Relaxed structures from a DFT study of these cases:
- bis(cyclopentadienyl)dimethylhafnium adsorbed on a disordered RuO2 layer on Ru(0001), with 3.8 OH per nm² (a model of ruthenium's native oxide)
- the reaction HfCp2Me2 → HfC11H13* + CH3* (HfCp2Me2 = bis(cyclopentadienyl)dimethylhafnium) on a disordered RuO2 layer on Ru(0001), with 3.8 OH per nm² (a model of ruthenium's native oxide)
- the reaction HfCp2Me2 → Hf(C5H5)2Me* + Me* (HfCp2Me2 = bis(cyclopentadienyl)dimethylhafnium) on a disordered RuO2 layer on Ru(0001), with 3.8 OH per nm² (a model of ruthenium's native oxide)
- the reaction O-H* + HfCp2Me2 → O-Hf(C5H5)Me2* + CpH (HfCp2Me2 = bis(cyclopentadienyl)dimethylhafnium) on a disordered RuO2 layer on Ru(0001), with 3.8 OH per nm² (a model of ruthenium's native oxide)

They can include metastable forms and reference structures, such as a clean host or a free molecule. Learned potentials proposed many of the starting structures, and made any amorphous part.

A slab (C12H22HfO35Ru91, net moment 3 μB), relaxed in r2SCAN+rVV10 with the first 25 atoms held:
161
Lattice="13.485 0 0 -6.7425 11.6784 0 0 0 30" pbc="T T F"
Ru 1.348 0.779 6
Ru 4.045 0.779 6
Ru 6.742 0.779 6
Ru 9.44 0.779 6
Ru 12.136 0.779 6
Ru 0 3.114 6
Ru 2.697 3.114 6
Ru 5.394 3.114 6
Ru 8.091 3.114 6
Ru 10.788 3.114 6
Ru -1.348 5.45 6
Ru 1.348 5.45 6
Ru 4.045 5.45 6
Ru 6.742 5.45 6
Ru 9.44 5.45 6
Ru -2.697 7.786 6
Ru 0 7.786 6
Ru 2.697 7.786 6
Ru 5.394 7.786 6
Ru 8.091 7.786 6
Ru -4.045 10.121 6
Ru -1.348 10.121 6
Ru 1.348 10.121 6
Ru 4.045 10.121 6
Ru 6.742 10.121 6
Ru 5.393 1.563 8.03
Ru 1.345 3.898 8.024
Ru 4.042 3.9 8.048
Ru 9.434 3.883 8.01
Ru -2.677 6.231 8.026
Ru -0.017 6.25 8.034
Ru -4.04 8.541 8.026
Ru 1.353 8.573 8.036
Ru 6.743 8.557 8.011
Ru -5.37 10.913 8.035
Ru 0.002 1.545 8.054
Ru 8.098 1.548 8.066
Ru 2.678 1.568 8.064
Ru 10.785 1.551 8.065
Ru -1.354 3.898 8.054
Ru 6.749 3.881 8.058
Ru 2.735 6.238 8.051
Ru 5.411 6.205 8.071
Ru 8.076 6.238 8.053
Ru -1.346 8.587 8.086
Ru 4.074 8.585 8.065
Ru -2.693 10.889 8.053
Ru -0.028 10.885 8.075
Ru 2.706 10.891 8.098
Ru 5.387 10.919 8.058
Ru 9.453 5.431 10.032
Ru 1.35 5.522 10.022
Ru 6.694 0.748 10.126
Ru 1.312 0.822 10.147
Ru 4.047 0.856 10.093
Ru 5.413 3.079 10.117
Ru 8.097 3.06 10.106
Ru 10.748 3.104 10.054
Ru -0.021 3.197 10.067
Ru 2.616 3.152 10.139
Ru 6.783 5.362 10.146
Ru 5.431 7.682 10.14
Ru -2.685 7.779 10.118
Ru 0.001 7.798 10.126
Ru 2.793 7.782 10.113
Ru 8.181 7.787 10.123
Ru 1.241 10.036 10.149
Ru -4.043 10.076 10.074
Ru 6.804 10.26 10.051
Ru 12.166 0.821 10.185
Ru 9.442 0.864 10.185
Ru -1.293 5.435 10.16
Ru 4.11 5.439 10.158
Ru 4.247 10.036 10.252
Ru -1.356 10.112 10.283
O 2.653 10.785 11.314
O -0.535 4.232 11.767
O 8.945 2.255 11.946
O 4.007 1.203 12.035
O 9.567 5.178 11.952
O 1.272 6.011 11.999
O 5.704 7.33 12.033
O 6.682 0.586 12.072
O 2.286 3.393 12.116
O 8.49 7.742 12.107
O 3.094 7.845 12.089
O 1.177 0.999 12.173
O 11.826 1.102 12.198
Ru 6.776 8.902 12.207
O 5.001 9.901 12.217
O -2.375 10.249 12.176
Ru 4.161 3.185 12.349
O 6.963 4.805 12.293
Ru -4.016 11.516 12.31
O 4.229 5.196 12.421
Ru 6.42 11.326 12.359
Ru 6.922 2.498 12.462
Ru -2.863 8.258 12.645
Ru 1.858 9.272 12.581
Ru -2.105 5.573 12.693
Ru -0.14 7.434 12.655
O -5.507 10.238 12.872
Ru -0.473 10.479 12.906
Ru 0.903 4.488 13.159
Ru 8.311 5.95 13.231
O 11.071 3.765 13.337
Ru 2.746 6.346 13.272
Ru 5.852 5.959 13.49
O 5.386 2.694 13.576
O -1.216 8.706 13.605
O -3.315 6.708 13.736
O 1.246 10.592 13.734
Ru 12.071 2.11 13.805
Ru 9.382 2.883 13.768
O -0.47 5.816 13.785
O 1.415 7.773 13.798
O 0.156 2.969 14.048
H 7.918 0.834 14.092
O 7.74 1.788 14.231
O 7.154 7.101 14.294
C 2.741 0.087 14.38
O 12.829 0.277 14.383
O 8.521 4.392 14.355
O 4.331 6.908 14.458
H 5.512 0.562 14.578
H 3.358 0.957 14.607
O 2.315 4.827 14.626
H 1.705 0.25 14.671
H -3.599 10.855 14.81
O -1.09 11.308 14.803
H 5.376 11.438 14.783
O 10.568 1.993 14.907
H 6.62 4.262 15.046
O 5.803 4.789 14.997
H 4.292 6.487 15.329
H 1.875 5.171 15.415
H 1.12 9.298 15.484
H 5.218 2.35 15.788
H -1.157 7.984 15.964
C 0.606 9.256 16.427
H 7.664 1.759 16.704
C 5.438 1.87 16.731
C -0.597 8.564 16.683
H -3.433 9.432 16.741
Hf -1.094 11.036 16.891
H -3.958 11.107 16.941
C 6.736 1.573 17.224
C -3.215 10.374 17.259
H 3.429 1.545 17.613
C 0.99 9.928 17.608
C 4.501 1.468 17.699
H 1.87 10.543 17.728
C -0.944 8.783 18.036
H -3.395 10.191 18.324
C 6.589 1.015 18.512
H -1.815 8.391 18.535
C 0.031 9.623 18.611
C 5.209 0.921 18.798
H 7.393 0.694 19.155
H 0.043 9.97 19.633
H 4.769 0.51 19.694

A slab (C12H22HfO35Ru91, net moment 3 μB), relaxed in r2SCAN+rVV10 with the first 25 atoms held:
161
Lattice="13.485 0 0 -6.7425 11.6784 0 0 0 30" pbc="T T F"
Ru 1.348 0.779 6
Ru 4.045 0.779 6
Ru 6.742 0.779 6
Ru 9.44 0.779 6
Ru 12.136 0.779 6
Ru 0 3.114 6
Ru 2.697 3.114 6
Ru 5.394 3.114 6
Ru 8.091 3.114 6
Ru 10.788 3.114 6
Ru -1.348 5.45 6
Ru 1.348 5.45 6
Ru 4.045 5.45 6
Ru 6.742 5.45 6
Ru 9.44 5.45 6
Ru -2.697 7.786 6
Ru 0 7.786 6
Ru 2.697 7.786 6
Ru 5.394 7.786 6
Ru 8.091 7.786 6
Ru -4.045 10.121 6
Ru -1.348 10.121 6
Ru 1.348 10.121 6
Ru 4.045 10.121 6
Ru 6.742 10.121 6
Ru 5.392 1.563 8.029
Ru 1.344 3.898 8.024
Ru 4.043 3.9 8.047
Ru 9.434 3.884 8.01
Ru -2.677 6.231 8.027
Ru -0.017 6.25 8.034
Ru -4.039 8.54 8.026
Ru 1.353 8.572 8.036
Ru 6.742 8.556 8.011
Ru -5.37 10.913 8.035
Ru 0.002 1.544 8.054
Ru 8.1 1.549 8.066
Ru 2.677 1.567 8.064
Ru 10.785 1.551 8.065
Ru -1.354 3.898 8.054
Ru 6.75 3.881 8.059
Ru 2.735 6.237 8.051
Ru 5.411 6.204 8.072
Ru 8.076 6.238 8.054
Ru -1.346 8.587 8.088
Ru 4.074 8.584 8.066
Ru -2.693 10.888 8.053
Ru -0.028 10.884 8.074
Ru 2.706 10.892 8.099
Ru 5.387 10.919 8.058
Ru 9.455 5.432 10.032
Ru 1.349 5.522 10.023
Ru 6.698 0.75 10.12
Ru 1.311 0.821 10.148
Ru 4.048 0.856 10.093
Ru 5.416 3.078 10.116
Ru 8.096 3.059 10.107
Ru 10.748 3.104 10.054
Ru -0.021 3.196 10.067
Ru 2.615 3.15 10.138
Ru 6.783 5.362 10.146
Ru 5.43 7.68 10.14
Ru -2.684 7.779 10.121
Ru 0.001 7.797 10.128
Ru 2.794 7.781 10.115
Ru 8.182 7.787 10.124
Ru 1.241 10.037 10.148
Ru -4.042 10.076 10.074
Ru 6.804 10.26 10.052
Ru 12.166 0.821 10.185
Ru 9.443 0.865 10.186
Ru -1.293 5.435 10.16
Ru 4.11 5.439 10.158
Ru 4.247 10.035 10.251
Ru -1.356 10.114 10.286
O 2.652 10.786 11.313
O -0.535 4.233 11.767
O 4.005 1.201 12.034
O 8.944 2.266 11.957
O 9.569 5.184 11.953
O 1.269 6.015 11.999
O 5.704 7.328 12.033
O 6.699 0.6 12.064
O 2.278 3.393 12.113
O 8.491 7.748 12.107
O 3.094 7.84 12.09
O 1.173 0.997 12.172
O 11.823 1.106 12.199
Ru 6.774 8.902 12.206
O 4.997 9.897 12.216
O -2.373 10.256 12.175
Ru 4.154 3.191 12.34
O 6.965 4.806 12.297
Ru -4.019 11.513 12.308
O 4.228 5.198 12.418
Ru 6.413 11.326 12.358
Ru 6.924 2.514 12.462
Ru 1.86 9.269 12.579
Ru -2.105 5.578 12.694
Ru -0.145 7.444 12.66
Ru -2.855 8.267 12.654
O -5.512 10.241 12.87
Ru -0.467 10.498 12.897
Ru 0.901 4.49 13.158
Ru 8.314 5.957 13.231
O 11.074 3.767 13.334
Ru 2.744 6.344 13.272
Ru 5.853 5.96 13.491
O 5.379 2.696 13.566
O -1.209 8.721 13.617
O -3.313 6.713 13.735
O 1.239 10.586 13.728
Ru 12.074 2.112 13.807
Ru 9.384 2.893 13.777
O -0.471 5.821 13.784
O 1.415 7.772 13.8
H 7.872 0.874 14.132
O 0.157 2.971 14.055
O 7.727 1.833 14.258
O 7.151 7.104 14.295
C 2.734 0.111 14.376
O 12.83 0.277 14.382
H 5.402 0.666 14.443
O 8.529 4.405 14.362
H 3.268 1.045 14.55
O 4.33 6.908 14.455
O 2.324 4.813 14.617
H 1.692 0.196 14.677
O -1.062 11.462 14.735
H -3.515 10.94 14.838
H 5.379 11.439 14.789
O 10.572 1.998 14.91
H 6.62 4.251 15.03
O 5.807 4.785 14.995
H 4.29 6.499 15.332
H 1.898 5.142 15.42
H 0.656 8.897 15.506
H 4.898 2.476 15.709
H 2.049 11.165 15.91
H -2.514 8.999 16.329
C 0.711 9.455 16.427
C 1.45 10.647 16.643
C 4.939 1.971 16.663
H -3.64 10.265 16.85
Hf -0.964 11.266 16.821
H 2.924 1.06 16.873
C -2.664 9.816 17.048
C 3.903 1.249 17.284
H 7.022 2.413 17.32
C 6.069 1.944 17.518
C 0.069 9.12 17.636
H -0.575 8.271 17.793
H -2.729 9.351 18.037
C 1.254 11.046 17.979
H 8.424 0.243 18.443
C 4.377 0.785 18.536
C 0.385 10.11 18.594
C 5.704 1.236 18.691
H 3.819 0.188 19.24
H 6.335 1.058 19.547
H 0.029 10.144 19.613
